Simulation summary

When the (110) surface of BaScO3 (Pm-3m) is calculated with r²SCAN, the WF is 5.7 eV.
When the (001) surface of CaScBi (I4/mmm) is calculated with r²SCAN+rVV10, the WF is 2.2 eV.
When the (10-12) surface of Y2CTe (P63/mmc) is calculated with r²SCAN, the WF is 2.7 eV.
When the (1 1 1) facet of VNb3 (Cmcm, no. 63) is calculated with r²SCAN, the WF is 4.0 eV.
We ran r²SCAN on the (10-11) facet of Ga2Co15Sm2 (R-3m, no. 166) and found that its WF is 3.7 eV.
We ran r²SCAN on the (3 2 1) facet of Cr3Si-type HgZr3 and found that its WF is 3.5 eV.
We ran r²SCAN on the (1 1 1) facet of L12 CuNi3 and found that its WF is 5.0 eV.
When the (130) surface of V3CAs (Cmcm) is calculated with r²SCAN, the WF is 4.3 eV.
We ran r²SCAN+rVV10 on the (21-30) facet of Pb3NiLu5 (P6_3/mcm, no. 193) (no spin) and found that its WF is 4.1 eV.
When the (1 0 5) facet of ZrY2N (Immm, no. 71) is calculated with r²SCAN+rVV10, the WF is 2.8 eV.
When the (10-10) surface of Mo2AlC MAX phase (P63/mmc) is calculated with r²SCAN, the WF is 4.2 eV.
When the (2 1 1) facet of HoPr2Si2 (P4/mbm, no. 127) is calculated with r²SCAN, the WF is 3.2 eV.
We ran r²SCAN on the (1 1 -1) facet of TaTiN (P2/m, no. 10) and found that its WF is 4.3 eV.
When the (3 1 2) facet of AgTh2 (I4/mcm, no. 140) is calculated with r²SCAN+rVV10, the WF is 3.5 eV.
We ran r²SCAN on the (1 1 0) facet of W3Ta4 (I4/mmm, no. 139) and found that its WF is 4.8 eV.
When the (0 0 1) facet of Pt3NiSi4 (P2_1/m, no. 11) (no spin) is calculated with r²SCAN, the WF is 5.0 eV.
When the (102) surface of BaBiSb (P21/m) is calculated with r²SCAN+rVV10, the WF is 3.4 eV.
When the (1 0 0) facet of ZnNb4Si (P4/mcc, no. 124) is calculated with r²SCAN, the WF is 4.0 eV.
When the (10-17) facet of Th2CN (R-3m, no. 166) is calculated with r²SCAN, the WF is 2.2 eV.
When the (2 2 1) facet of OsRuV2 (Fm-3m, no. 225) is calculated with r²SCAN, the WF is 4.2 eV.
When the (1 1 -2) facet of NiTa2As (P2_1/m, no. 11) (no spin) is calculated with r²SCAN, the WF is 4.4 eV.
We ran r²SCAN on the (10-11) facet of Al3FeTa2 (P6_3/mmc, no. 194) and found that its WF is 4.3 eV.
When the (1 1 2) facet of Rh4MgSc2Ge3 (P-4m2, no. 115) is calculated with r²SCAN, the WF is 4.2 eV.
We ran r²SCAN+rVV10 on the (1 1 1) facet of cobalt monoboride (Cmcm, no. 63) (no spin) and found that its WF is 5.4 eV.
We ran r²SCAN on the (2 1 1) facet of Pt5VTi2 (Ibam, no. 72) and found that its WF is 4.5 eV.
When the (4 0 -1) facet of Co13Fe2 (C2/m, no. 12) is calculated with r²SCAN, the WF is 4.7 eV.
We ran r²SCAN on the (21-32) surface of Hf5Al3N (P63/mcm) and found that its WF is 3.6 eV.
When the (3 1 1) facet of full-Heusler TiRu2Ge is calculated with r²SCAN+rVV10, the WF is 3.7 eV.
In the lab, NiSi2 (Fm-3m) shows a work function of 5.03 eV. We ran LDA on the (1 1 1) facet of CaF2-type nickel disilicide (no spin) and found that its WF is 4.7 eV.
When the (111) surface of CaIn3 (Pm-3m) is calculated with r²SCAN+rVV10, the WF is 3.7 eV.
When the (10-14) facet of Y2AsS (R-3m, no. 166) is calculated with r²SCAN, the WF is 2.7 eV.
We ran r²SCAN on the (001) surface of Pt5SnP (P4/mmm) and found that its WF is 5.7 eV.